First-principles data

According to PET-OMat-S (machine-learned potential), Zr2SiC3 (Cm) has a lowest Γ-point phonon frequency excluding acoustic modes (imaginary reported as negative) of 165.7 cm^-1.

According to r2SCAN meta-GGA, Sr2BiNbO6 (Pmm2) (at 12 GPa) (remark: doubtful: the gap is so narrow that the bands may be crossed or inverted) has a calculated E_g^dir of 0.708 eV.